ditungsten carbide (W2C) in Pbcn, biaxially strained by -1.6% in the (001) plane by DFT (PBE) -> density of states within about 0.4 eV of the Fermi level 0.474 states/eV per atom, energy relative to the unstrained cell 12.60 meV/atom, mean in-plane stress, positive in tension -10.12 GPa
LaIr3 in R-3m, biaxially strained by -1.6% in the (0001) plane by DFT (PBEsol) (remark: doubtful: the average over energy may be far from the value at the Fermi level itself, and can even change the other way) -> density of states within about 0.4 eV of the Fermi level 0.860 states/eV per atom
ordered MoS1.5Te0.5 in Ima2 by DFT (PBEsol) -> density of states within about 0.4 eV of the Fermi level 0.461 states/eV per atom
mercury chromium sulfide (HgCr2S4) in Fd-3m, uniaxially strained by -3% along [001] by DFT (PBEsol) -> density of states within about 0.4 eV of the Fermi level 0.095 states/eV per atom, spin polarisation near the Fermi level 39.57 %, largest spin moment on one atom 2.642 μB, energy relative to the unstrained cell 3.140 meV/atom, uniaxial stress, positive in tension -1.712 GPa [experiment: unstrained HgCr2S4 (Fd-3m): ordered moment = 2.71 μB (for Cr, 4.2 K)]
Cu2FeSSe2 in P3m1 by DFT (PBEsol) -> density of states within about 0.4 eV of the Fermi level 0.504 states/eV per atom, spin polarisation near the Fermi level -12.79 %, largest spin moment on one atom 2.572 μB
La2NiAl8 in P4/mmm, +3.38% shear strain between [001] and [110] by revPBE -> density of states within about 0.4 eV of the Fermi level 0.394 states/eV per atom
TiMoN2 in P-6, +2% uniaxial strain along [11-20] by DFT-LDA (remark: doubtful) -> density of states within about 0.4 eV of the Fermi level 0.246 states/eV per atom
IrAl2 in P4/mmm by revPBE -> density of states within about 0.4 eV of the Fermi level 0.321 states/eV per atom
Ti7NiSi8 in Pm by DFT-LDA -> density of states within about 0.4 eV of the Fermi level 0.600 states/eV per atom
CoCuRh4O8 in F-43m by DFT (PBEsol) (remark: doubtful) -> density of states within about 0.4 eV of the Fermi level 0.451 states/eV per atom, spin polarisation near the Fermi level -36.15 %
Ag2In in Pmm2, biaxially strained by +2.4% in the (100) plane by DFT-LDA -> density of states within about 0.4 eV of the Fermi level 0.304 states/eV per atom
Ru5CuAl6 in Cmmm by PW91 -> density of states within about 0.4 eV of the Fermi level 0.490 states/eV per atom
CaPdCoP2 in I-4m2 by DFT (PBE) -> density of states within about 0.4 eV of the Fermi level 0.533 states/eV per atom, largest spin moment on one atom 1.155 μB
AlB7N6P2 in Pm, at 0.5 gigapascals by PBE+D3(BJ) -> density of states within about 0.4 eV of the Fermi level 0.117 states/eV per atom
MnFe2Pt2Co7 in Pmm2, applied [100]–[010] shear of +4.5% by DFT (r2SCAN) -> density of states within about 0.4 eV of the Fermi level 0.762 states/eV per atom, spin polarisation near the Fermi level -59.03 %, largest spin moment on one atom 3.721 μB
LaMn3Si2 in P6/mmm, AFM stacking of FM (0001) layers by WC -> density of states within about 0.4 eV of the Fermi level 1.034 states/eV per atom, largest spin moment on one atom 1.749 μB
Ti3Mo3C4Si2 in P3m1, biaxially strained by -0.8% in the (0001) plane by DFT (PBEsol) -> density of states within about 0.4 eV of the Fermi level 0.495 states/eV per atom, energy relative to the unstrained cell 2.010 meV/atom, mean in-plane stress, positive in tension -2.942 GPa
PdNi6AgIn4 in Pmm2, under biaxial strain of +2.25% in the (001) plane, other dimensions fixed by DFT (r2SCAN) -> density of states within about 0.4 eV of the Fermi level 0.734 states/eV per atom
ordered Nb0.5Ta0.5VO4 in Pm by DFT (PBE) -> density of states within about 0.4 eV of the Fermi level 0.397 states/eV per atom, spin polarisation near the Fermi level 75.14 %, largest spin moment on one atom 1.766 μB
Rb4Au7Sn2 in R-3m by DFT (PBEsol) -> density of states within about 0.4 eV of the Fermi level 0.252 states/eV per atom
TiTaAlC in P-3m1, ordered P-3m1 structure with 17% unlike-atom pairs by DFT (r2SCAN) -> density of states within about 0.4 eV of the Fermi level 0.327 states/eV per atom, energy relative to the P-3m1 order with 0% unlike pairs -14.20 meV/atom
AlB2P3 in P-6m2 by DFT (r2SCAN) -> density of states within about 0.4 eV of the Fermi level 0.228 states/eV per atom
ordered Sn1.5Ge0.5C in P3m1 by DFT (PBEsol) -> density of states within about 0.4 eV of the Fermi level 0.198 states/eV per atom
HfFe6Ge6 in P6/mmm, NM calculation by DFT (PBE) (remark: doubtful) -> density of states within about 0.4 eV of the Fermi level 1.366 states/eV per atom
MnFeNi2 in Pmmm, lattice parameters set to MnFePt2 values by optB86b-vdW -> density of states within about 0.4 eV of the Fermi level 1.005 states/eV per atom, largest spin moment on one atom 3.547 μB
BaScIr6Si4 in P6/mmm by DFT (PBE) (remark: doubtful) -> density of states within about 0.4 eV of the Fermi level 0.333 states/eV per atom
Tl2Pb2CrO6 in I4/mmm, lattice parameters set to Tl2Pb2CuO6 values by PBE+rVV10L+U -> density of states within about 0.4 eV of the Fermi level 0.438 states/eV per atom, spin polarisation near the Fermi level 31.08 %, largest spin moment on one atom 2.286 μB
TiTa2IrCo8 in Cm by DFT-LDA -> density of states within about 0.4 eV of the Fermi level 1.169 states/eV per atom
TiZn2 in Fd-3m, Fd-3m symmetry before optimization by DFT (PBE) -> density of states within about 0.4 eV of the Fermi level 0.678 states/eV per atom, spin polarisation near the Fermi level -12.81 %, largest spin moment on one atom 0.689 μB
iron (Fe) in I4/mmm by AM05 -> density of states within about 0.4 eV of the Fermi level 1.329 states/eV per atom, largest spin moment on one atom 1.464 μB [experiment: Fe (γ (fcc), Fm-3m): ordered moment = 0.7 μB (for Fe, approximate, metastable γ-Fe at low temperature)]
Hg4Cr2As3I3 in Pm, magnetic ordering: ferromagnetic by SCAN -> density of states within about 0.4 eV of the Fermi level 0.170 states/eV per atom, spin polarisation near the Fermi level 74.54 %, largest spin moment on one atom 4.013 μB
HfVS4 in P-3m1 by DFT (PBE) -> density of states within about 0.4 eV of the Fermi level 0.393 states/eV per atom, spin polarisation near the Fermi level 74.26 %, largest spin moment on one atom 1.130 μB